{"compound": "TiZn2In (111) surface", "space_group": "P4/mmm", "method": "r2SCAN meta-GGA", "surface energy [J/m2]": 1.40}
{"compound": "yttrium sesquicarbide (321) surface", "space_group": "I-43d", "method": "r2SCAN meta-GGA", "surface energy [J/m2]": 1.28}
{"compound": "TlAuS (010) surface", "space_group": "Cmcm", "method": "r2SCAN meta-GGA", "surface energy [J/m2]": 0.24}
{"compound": "TiWRe2 (10-10) surface", "space_group": "R-3m", "method": "DFT (PBEsol)", "surface energy [J/m2]": 3.68}
{"compound": "TlV3O8", "space_group": "P21/m", "system": "(100) surface", "method": "r2SCAN meta-GGA", "surface energy [J/m2]": 0.10}
{"compound": "V3N (010) surface", "space_group": "Cmc21", "method": "r2SCAN meta-GGA", "surface energy [J/m2]": 2.60}
{"compound": "scandium(III) sulfide (40-1) surface", "space_group": "C2/m", "method": "r2SCAN meta-GGA", "remark": "may be polar", "surface energy [J/m2]": 0.51}
{"compound": "Tl2Mg2O5 (11-20) surface", "space_group": "P63/mmc", "method": "r2SCAN meta-GGA", "remark": "perhaps lowered by a distortion", "surface energy [J/m2]": 0.71}
{"compound": "Zr2OsPtSb2", "space_group": "P-4m2", "system": "(112) surface", "method": "r2SCAN meta-GGA", "surface energy [J/m2]": 1.70}
{"compound": "Mg2Al3Si5 (101) surface", "space_group": "P4/mmm", "method": "r2SCAN meta-GGA", "remark": "perhaps lowered by a distortion", "surface energy [J/m2]": 0.48}
{"compound": "BaSnS (102) surface", "space_group": "P4/nmm", "method": "r²SCAN+rVV10", "remark": "perhaps lowered by a distortion", "surface energy [J/m2]": 0.22}
{"compound": "tantalum monosulfide (21-31) surface", "space_group": "P-6m2", "method": "r2SCAN meta-GGA", "surface energy [J/m2]": 0.72}